a-Al2O3/a-InGaZnO4 stack, O atom (bonded to 3 Al at 1.73 to 1.95 Å; 3.0 Å from the defect's centre; 3.1 Å into the amorphous Al2O3 from the interface) at an O vacancy with added Cl (charge +1; 2.1 Å into the amorphous Al2O3 from the interface) in a stack | HSE06 ΔSCF (remark: atoms' shifts narrowly missed their lab check; one small model of the interface; includes a wider rearrangement of the stack) | O 1s binding energy shift with respect to the same atom without the defect: 0.72 eV
amorphous In-Ga-O with In:Ga = 1:2, O atom (neighbours Ga at 1.75 Å (which has 3 O), In at 2.15 Å (5 O), In at 2.26 Å (7 O); 2.79 Å from the defect) at an O vacancy (charge +2; the missing O was bonded to 2 Ga; nearest metals Ga at 2.2 Å, Ga at 2.7 Å, Ga at 2.9 Å, In at 3.4 Å and In at 3.5 Å) | LAK ΔSCF on r2SCAN geometries (remark: not checked against measurements; a learned potential made the glass; without the cell's charged background, about 0.2 eV higher per unit of positive charge) | O 1s chemical shift in binding energy, referenced to the average of all O sites in the defect-free film: 0.26 eV